Formula & Symmetry & Case & Method & Remark & Result \\
\hline
amorphous HfO2 and amorphous SiO2 between TiN(001) electrodes with 1.7 more O per nm² & - & Ti atom (bonded to 6 N at 2.05 to 2.13 Å; 3.1 Å from the defect's centre; 2.1 Å into the electrode from the electrode's outer plane against the amorphous HfO2) at interstitial H (1.0 Å outside the electrode's outer plane against the amorphous HfO2) in a stack & LAK ΔSCF on r2SCAN geometries & atoms' shifts narrowly missed their lab check; one small model of the interface; the stack has a lower, rebuilt form & core-level Ti 2p binding-energy shift (relative to the same atom without the defect) 0.06 eV \\
monoclinic zirconium oxide & P2$_1$/c, #14 & titanium–yttrium defect pair (Ti$_\text{Zr}$–Y$_\text{Zr}$), charge -1, atom: Ti with 7 O at 1.82 to 2.54 Å, part of the defect & r2SCAN ΔSCF & such values missed their lab check, which had only other elements & core-level Ti 2p binding-energy shift (relative to Ti on Zr's site at charge 0) -0.24 eV; initial-state part of the Ti 2p shift (relative to Ti on Zr's site at charge 0) -0.35 eV; final-state (screening) part of the Ti 2p shift (relative to Ti on Zr's site at charge 0) 0.11 eV \\
TiN(001)/a-Al$_2$O$_3$/TiN(001) stack with 5.2 extra O atoms per nm² & - & Ti atom (bonded to 5 O at 1.75 to 2.18 Å and 1 N at 2.06 Å; bonded to the added O; 1.9 Å into the amorphous Al2O3 from the electrode's outer plane) at interstitial O (1.7 Å into the amorphous Al2O3 from the electrode's outer plane) in a stack & LAK ΔSCF on r2SCAN geometries & atoms' shifts narrowly missed their lab check; one small model of the interface; the stack has a lower, rebuilt form; includes a wider rearrangement of the stack; atoms move off their sites; a final state screened by an electron from the metal, up to 1 eV under the poorly screened one & core-level Ti 2p binding-energy shift (relative to the same atom without the defect) 0.46 eV \\